First-principles data

Q: What does LAK on r2SCAN geometries give for an O atom (bonded to 1 In and 2 Ga; 2.97 Å from the defect) at an O vacancy with one H 2.5 Å away (charge -1; as H on metal; the missing O was bonded to 2 Ga and 1 Zn; the metals nearest to the vacant site are Ga at 1.4 Å, Zn at 1.6 Å, Ga at 2.9 Å, Ga at 3.4 Å and Zn at 3.4 Å) in amorphous 2:3:1 indium-gallium-zinc oxide (remark: such values missed their lab check; a learned potential made the glass; metals trap two of the electrons, and in HSE06 such forms are almost never as stable as charge +1)?
A: The NQCC C_Q for ¹⁷O is 4.99 MHz.

Task: estimate the HSE06 on r2SCAN geometries result for an O atom (bonded to 1 In and 2 Ga; 2.88 Å from the defect) at an O vacancy (charge +2; the missing O was bonded to 2 In and 1 Ga; nearest metals Ga at 2.0 Å, In at 2.3 Å, In at 2.5 Å, Ga at 2.7 Å and In at 3.0 Å) in a-In-Ga-O (cation ratio In:Ga = 2:1) (remark: such values missed their lab check; a learned potential made the glass).
Answer: NQCC C_Q for ¹⁷O 4.92 MHz

Task: estimate the r2SCAN result for an O atom (bonded to 1 In, 2 Ga and 1 Zn; 3.04 Å from the defect) at an O vacancy with one H 2.8 Å away (charge -1; as H on metal; the missing O was bonded to 4 In; the metals nearest to the vacant site are In at 1.7 Å, In at 2.0 Å, In at 2.2 Å, In at 2.4 Å and Ga at 3.4 Å) in amorphous In-Ga-Zn oxide (In:Ga:Zn = 3:2:1) (remark: such values missed their lab check; a learned potential made the glass; it may ionize in a larger cell; metals trap two of the electrons, and in HSE06 such forms are almost never as stable as charge +1).
Answer: NQCC C_Q for ¹⁷O -2.87 MHz and η_Q 0.71